Computed values

A film, in (100) orientation, of Mo$_{2}$NiRu (approximately 8 Å in thickness, {110}-oriented with respect to the parent tetragonal axes) was studied in r2SCAN meta-GGA, where its WF equals 4.47 eV.
A (010) film of Sc5HfZn6 (about 14 Å thick ({110} on the underlying cubic axes), with Zr for the outermost Sc) was studied in HSE06 hybrid DFT, where its calculated energy band gap equals 0.00 eV.
Ge substituting for Ga in In3Ga2As3Sb2 (F222) (1 in 6) was studied in r2SCAN meta-GGA, where its cell parameter a equals 6.138 Å, its cell length b equals 6.139 Å, its unit-cell parameter c equals 30.64 Å, its average bond length at the dopant site (4 nearest neighbors) equals 2.635 Å and its ΔV$_{atom}$/V$_{atom}$ equals 0.710 %.
Within HSE06 hybrid DFT, the (11-20) surface of InGa3P3As (R3m) (5.9 Å film) is found to have an electron affinity χ of 4.63 eV.
Within r2SCAN meta-GGA, neutral antisite Zr on the Ti sublattice in a sheet of Te$_{8}$Ti$_{3}$Zr (36 atoms per supercell) is found to have a geometric thickness (center to center of the outermost atoms) of 3.560 Å, an average displacement of first-nearest-neighbor atoms away from the defect site of 0.100 Å and a maximum host-atom displacement of 0.102 Å.
A vanadium-for-Al substitution in zinc blende aluminium phosphide (#216) (1 out of 27) was studied in HSE06 hybrid DFT (remark: doubtful: it includes the strain energy of another functional's geometry), where its ΔE$_{sub}$ equals 0.70 eV.
orthorhombic AsLa$_{2}$Pd (#63) was studied in DFT (PBEsol), where its density of states N(E) averaged over approximately E$_{F}$ ± 0.4 eV equals 0.584 states/eV per atom.
Within rVV10, monoclinic InS$_{2}$ (#12) is found to have an average volume per atom of 23.5 Å3/atom.